Crystal  Space group  Case  Functional  Volume [Å³ per atom]
Ir1 Ta9  C2/m  +1% strain applied along the [010] axis  PBEsol  17.2